Formula  Space group  Theory  net magnetization [Bohr magnetons per atom]
ScCrTaO$_{7}$  No. 43  r2SCAN+rVV10  0.00